Simulation summary

When the reaction N-H* + MgCp2 → N-Mg(C5H5)* + CpH (first ligand exchange) on α-cristobalite SiO2(101) surface with 4.9 NH2/nm² (1.63 nm² cell) is calculated with transition-state theory on HSE06-D3(BJ)//r²SCAN+rVV10 (remark: r2SCAN+rVV10 missed its lab check on barriers; the surface is metastable, as it has a lower form), the log10 of the first-order rate constant in s⁻¹ for barrier crossing from the adsorbed state at 100 °C is 1.6, the log10 of the first-order rate constant in s⁻¹ for barrier crossing from the adsorbed state at 200 °C is 4.0, the log10 of the first-order rate constant in s⁻¹ for barrier crossing from the adsorbed state at 300 °C is 5.6 and the log10 of the first-order rate constant in s⁻¹ for barrier crossing from the adsorbed state at 400 °C is 6.7.

When the etch step (*Si)GeCl3 → *SiCl + GeCl2(g) (GeCl2 leaving; once the site has reacted with 2 Cl2) on Si0.5Ge0.5(100)-(2×1), with one Cl on each dimer atom (at the Ge that starts bonded to Cl at 2.18, Cl at 2.18, Cl at 2.20, Cl at 2.77 and Si at 2.53 Å, whose 2.18 Å bond breaks, whose 2.53 Å bond breaks, 1.22 nm² cell) is calculated with transition-state theory on RPBE//r²SCAN+rVV10 (remark: r2SCAN+rVV10 missed its lab check on barriers; a lower path may exist; includes the strain of a crowded layer; one random arrangement of the alloy), the log₁₀[k(25 °C)/s⁻¹] for the barrier-crossing step is 8.1, the log₁₀[k(250 °C)/s⁻¹] for the barrier-crossing step is 10.2 and the log₁₀[k(600 °C)/s⁻¹] for the barrier-crossing step is 11.3.

When the etch step (*N)2(*NH)Si(SH) + HCl(g) → (*N)2(*NH)SiCl + H2S(g) (HCl replacing SH) on β-Si3N4(0001) with surface group densities of 6.0 nm⁻² for NH2 and 6.0 nm⁻² for NH (1.50 nm² cell) is calculated with transition-state theory on rev-vdW-DF2//r²SCAN+rVV10 (remark: r2SCAN+rVV10 missed its lab check on barriers; a higher saddle may lie on the way; a lower path may exist; a proton is already shared or passed in the adsorbed state; the saddle may be that of another motion), the base-10 logarithm of the first-order rate constant in s⁻¹ for reaction of the adsorbed reactant at 25 °C is -18.8, the base-10 logarithm of the first-order rate constant in s⁻¹ for reaction of the adsorbed reactant at 250 °C is -4.6 and the base-10 logarithm of the first-order rate constant in s⁻¹ for reaction of the adsorbed reactant at 600 °C is 3.0.